r2SCAN gives intermetallic Cu₂NiSn (P4/mmm, No. 123) a quadrupole coupling size (Ni) of 18.3 MHz, a highest NQR line (Ni) of 9.15 MHz, a field gradient Vzz (Sn) of 4.32 ×10²¹ V/m² and a field gradient's asymmetry (Sn) of 0.00. r2SCAN gives Mg7Cu2Ga2 (C2/m) a quadrupole coupling size (Ga) of 7.59 MHz and a highest NQR line (Ga) of 4.26 MHz. r2SCAN gives the titanium copper aluminum nitride Ti₃CuAl₂N (Fd3̄m, No. 227) a quadrupole coupling size (Cu) of 3.95 MHz, a highest NQR line (Cu) of 1.98 MHz, a field gradient Vzz (Al) of -0.56 ×10²¹ V/m², a field gradient's asymmetry (Al) of 0.00, a quadrupole coupling size (Al) of 1.97 MHz and a highest NQR line (Al) of 0.592 MHz. r2SCAN predicts that intermetallic SrCu₂In₃ (Cmcm, No. 63) has a quadrupole coupling size (Cu) of 7.70 MHz and a highest NQR line (Cu) of 3.95 MHz. r2SCAN predicts that the lanthanum ruthenium germanide LaRuGe (I4/mmm, No. 139) has a quadrupole coupling size (Ru) of 32.3 MHz, a highest NQR line (Ru) of 9.70 MHz, a field gradient Vzz (Ge) of 3.47 ×10²¹ V/m², a field gradient's asymmetry (Ge) of 0.00, a quadrupole coupling size (Ge) of 16.5 MHz and a highest NQR line (Ge) of 2.74 MHz. r2SCAN+rVV10 gives Br₂Li₂O₂ (C2/m, No. 12) a quadrupole coupling size (Br) of 21.7 MHz, a highest NQR line (Br) of 10.9 MHz, a field gradient Vzz (O) of 14.5 ×10²¹ V/m², a field gradient's asymmetry (O) of 0.05, a quadrupole coupling size (O) of 8.97 MHz and a highest NQR line (O) of 2.69 MHz. r2SCAN+rVV10 predicts that C₈H₁₆CuN₂O₅ (Pmmn, No. 59) has a quadrupole coupling size (Cu) of 66.6 MHz and a highest NQR line (Cu) of 37.9 MHz. r2SCAN predicts that intermetallic BaAuZn (C2/m, No. 12) has a quadrupole coupling size (Zn) of 11.4 MHz and a highest NQR line (Zn) of 3.42 MHz. r2SCAN+rVV10 predicts that DyIS (Pmmn, No. 59) has a quadrupole coupling size (I) of 183 MHz and a highest NQR line (I) of 54.4 MHz. r2SCAN predicts that the magnesium zirconium oxide MgZrO₃ (R3̄, No. 148) has a quadrupole coupling size (Zr) of 33.4 MHz, a highest NQR line (Zr) of 10.0 MHz, a field gradient Vzz (O) of 1.80 ×10²¹ V/m², a field gradient's asymmetry (O) of 0.82, a quadrupole coupling size (O) of 1.11 MHz and a highest NQR line (O) of 0.304 MHz. r2SCAN predicts that the barium palladium germanide BaPd₂Ge₂ (I4/mmm, No. 139) has a quadrupole coupling size (Pd) of 59.7 MHz, a highest NQR line (Pd) of 17.9 MHz, a field gradient Vzz (Ge) of 7.86 ×10²¹ V/m², a field gradient's asymmetry (Ge) of 0.00, a quadrupole coupling size (Ge) of 37.2 MHz and a highest NQR line (Ge) of 6.21 MHz. r2SCAN gives intermetallic La₂NiPdZn₄ (Amm2, No. 38) a quadrupole coupling size (Pd) of 301 MHz and a highest NQR line (Pd) of 89.1 MHz. r2SCAN+rVV10 predicts that the rubidium calcium zinc chloride RbCaZnCl₅ (C2/c, No. 15) has a quadrupole coupling size (Ca) of 3.23 MHz, a highest NQR line (Ca) of 0.687 MHz, a field gradient Vzz (Zn) of -1.32 ×10²¹ V/m², a field gradient's asymmetry (Zn) of 0.72, a quadrupole coupling size (Zn) of 3.90 MHz and a highest NQR line (Zn) of 1.08 MHz. r2SCAN+rVV10 gives ClIRb₂ (R3̄m, No. 166) a quadrupole coupling size (I) of 73.6 MHz, a highest NQR line (I) of 22.1 MHz, a field gradient Vzz (Cl) of -0.88 ×10²¹ V/m², a field gradient's asymmetry (Cl) of 0.00, a quadrupole coupling size (Cl) of 1.75 MHz and a highest NQR line (Cl) of 0.873 MHz. r2SCAN predicts that ScPd6Cu (P4/mmm) has a quadrupole coupling size (Cu) of 1.95 MHz and a highest NQR line (Cu) of 0.975 MHz. r2SCAN+rVV10 gives Br₂FGeRb (P2₁/m, No. 11) a quadrupole coupling size (Ge) of 69.3 MHz, a highest NQR line (Ge) of 11.5 MHz, a field gradient Vzz (Br) of 23.9 ×10²¹ V/m², a field gradient's asymmetry (Br) of 0.21, a quadrupole coupling size (Br) of 178 MHz and a highest NQR line (Br) of 89.7 MHz. r2SCAN+rVV10 predicts that the potassium sodium rhodium chloride K₂NaRhCl₆ (P3̄m1, No. 164) has a quadrupole coupling size (Na) of 1.30 MHz, a highest NQR line (Na) of 0.648 MHz, a field gradient Vzz (Rh) of 0.81 ×10²¹ V/m², a field gradient's asymmetry (Rh) of 0.00, a field gradient Vzz (Cl) of 17.8 ×10²¹ V/m² and a field gradient's asymmetry (Cl) of 0.04. r2SCAN+U+rVV10 predicts that the zinc manganese chloride ZnMn₂Cl₆ (C2/c, No. 15) has a quadrupole coupling size (Mn) of 33.7 MHz and a highest NQR line (Mn) of 9.55 MHz. r2SCAN+U+rVV10 gives the cesium rubidium vanadium chloride CsRb₂VCl₆ (P2₁/m, No. 11) a quadrupole coupling size (V) of 9.25 MHz and a highest NQR line (V) of 1.94 MHz. r2SCAN predicts that intermetallic Mg₂NbPt₉ (P4/mmm, No. 123) has a quadrupole coupling size (Nb) of 6.67 MHz and a highest NQR line (Nb) of 1.11 MHz. r2SCAN gives intermetallic SrScAu (P4/nmm, No. 129) a quadrupole coupling size (Sc) of 6.25 MHz and a highest NQR line (Sc) of 1.34 MHz. r2SCAN predicts that intermetallic CuGaAl₄ (C2/m, No. 12) has a quadrupole coupling size (Ga) of 13.7 MHz and a highest NQR line (Ga) of 7.55 MHz. r2SCAN+U gives the cesium indium neptunium fluoride CsInNpF₆ (P312, No. 149) a quadrupole coupling size (In) of 51.5 MHz, a highest NQR line (In) of 8.59 MHz, a field gradient Vzz (F) of 2.72 ×10²¹ V/m² and a field gradient's asymmetry (F) of 0.51. r2SCAN predicts that BaMnPoO6 (P312) has a quadrupole coupling size (O) of 6.05 MHz and a highest NQR line (O) of 1.64 MHz. r2SCAN predicts that intermetallic BaLaIn (P4/nmm, No. 129) has a quadrupole coupling size (La) of 19.8 MHz, a highest NQR line (La) of 4.24 MHz, a field gradient Vzz (In) of 6.26 ×10²¹ V/m², a field gradient's asymmetry (In) of 0.00, a quadrupole coupling size (In) of 117 MHz and a highest NQR line (In) of 19.5 MHz. r2SCAN+rVV10 predicts that the manganese indium tin selenide MnInSn₂Se₅ (Cmc2₁, No. 36) has a quadrupole coupling size (In) of 72.0 MHz and a highest NQR line (In) of 12.0 MHz. r2SCAN+U gives the sodium barium plutonium chloride Na₂BaPuCl₈ (P2/m, No. 10) a quadrupole coupling size (Ba) of 81.1 MHz and a highest NQR line (Ba) of 43.7 MHz. r2SCAN predicts that intermetallic SrPd₂Al₁₀ (Cmcm, No. 63) has a quadrupole coupling size (Pd) of 25.1 MHz and a highest NQR line (Pd) of 6.81 MHz. r2SCAN+rVV10 predicts that NaEu2Se3 (Immm) has a quadrupole coupling size (Eu) of 16.9 MHz and a highest NQR line (Eu) of 4.78 MHz. r2SCAN+rVV10 gives NaAgRuBr6 (P-31c) a quadrupole coupling size (Br) of 288 MHz and a highest NQR line (Br) of 148 MHz. r2SCAN predicts that AmClO (P4/nmm, No. 129) has a quadrupole coupling size (Cl) of 2.03 MHz and a highest NQR line (Cl) of 1.01 MHz. r2SCAN predicts that intermetallic PdPtAuIn (Pmmm, No. 47) has a quadrupole coupling size (In) of 67.5 MHz and a highest NQR line (In) of 10.7 MHz.